LaNbS4 (I41/a, No. 88)
functional: DFT-PBEsol
volume: 24.0 Å³/atom

SrScAgS3 (Cmcm, No. 63), on the lattice of SrScAgSe3
functional: AM05
theoretical band gap: 1.46 eV

Ni3AgN (Pm-3m, No. 221), +1.5% biaxial strain in the (001) plane
functional: DFT-r2SCAN
volume: 11.1 Å³/atom

Li2HgGeS2Se2 (C2, No. 5)
functional: DFT-PBEsol
theoretical band gap: 1.30 eV

ordered Rb0.5K0.5PF4 (C2, No. 5)
functional: DFT-HSE06
theoretical smallest direct gap: 6.243 eV

RbHO (Cmc21, No. 36)
functional: AFQMC
cohesive energy: 3.417 eV/atom

Ag2TiSeTe2 (Cmc21)
functional: optB88-vdW
remark: doubtful: it includes the strain energy of another functional's geometry
formation energy: -0.35 eV/atom

ordered Mg0.75Zn0.25Se0.25Te0.75 (Pm, No. 6)
functional: HSE03
mean electron effective mass: 0.18 m_e